Simulation summary

Formula	Space group	System	Functional	Remark	Surface energy [J/m2]
PdNiGeSi	No. 31	(100) slab, 6.9 Å thin film	r2SCAN meta-GGA	doubtful: it includes the strain energy of another functional's geometry	1.52
Ga2AlAs2Sb	No. 156	(11-20) slab, 8.3 Å thin film	PBE+D3(BJ)	doubtful: it includes the strain energy of another functional's geometry	0.73
wolframite-type ScTaO4	P2/c	(001) surface, 10.2 Å film	PET-OMAD-S (machine-learned potential)	-	1.43
ZrTiSi2	No. 11	(010) slab, 7.3 Å thin film	PET-MAD-S 1.6 (machine-learned potential)	-	1.98
HfZrN2	No. 123	(110) slab, 11.3 Å thin film	PET-OMat-S (machine-learned potential)	-	1.18
SnS2	I-42d	(110) surface, 8.1 Å film	DFT (PBEsol)	-	0.59
TaSiAs	P4/nmm	(100) surface, 3.5 Å film	DFT (PBEsol)	-	1.77
CuPt-ordered InGaAs2	No. 160	(11-20) slab, 8.4 Å thin film	DFT-LDA	doubtful: it includes the strain energy of another functional's geometry	0.66
hafnium mononitride (HfN)	No. 194	(10-10) slab, 10.9 Å thin film	PET-OMAD-S (machine-learned potential)	-	2.04
Hg3SeTe2	No. 119	(100) slab, 6.8 Å thin film	r2SCAN meta-GGA	-	0.18
orthorhombic platinum monogermanide	-	(010) slab, 3.7 Å thin film	DFT (PBE)	doubtful: it includes the strain energy of another functional's geometry	0.65
MoSi2-type Cr2Al	-	(100) slab, 7.3 Å thin film	r2SCAN meta-GGA	doubtful	3.04
tungsten mononitride (WN)	No. 186	(10-10) slab, 5.0 Å thin film	PET-OMat-S (machine-learned potential)	-	0.86
3R-calcium disilicide	No. 166	(10-11) slab, 9.7 Å thin film	DFT (PBE)	doubtful: it includes the strain energy of another functional's geometry	0.94
CsKMnH6	No. 216	(110) slab, 12.0 Å thin film	MACE-MPA-0 (machine-learned potential)	-	0.25
CuSn4	No. 68	(110) slab, 11.3 Å thin film	DFT (PBEsol)	doubtful: it includes the strain energy of another functional's geometry	0.65